1. Mg2Rh, slab cut parallel to the (110) plane, ≈11 Å thick, Mg → Ti substitution at the outermost Mg sites: r2SCAN work function φ 4.3 eV
2. ordered In0.25Al0.75P0.5As0.5 (space group Amm2): r2SCAN lattice constant a 4.005 angstrom, b lattice parameter 8.044 angstrom, length of lattice vector c 11.36 angstrom
3. Ca2Ag6Zn (space group P-3m1), (0001) surface, 12.1 Å film: r2SCAN average nearest-neighbour interatomic distance 2.753 angstrom, film thickness t from the outermost nuclear positions 10.04 angstrom, shortest interatomic distance d_min 2.630 angstrom
4. silver tetrathioarsenate (space group Pmn21), Te(S) (site 1 of 3), substituted fraction x = 1/16: r2SCAN energy of substitution 0.6 eV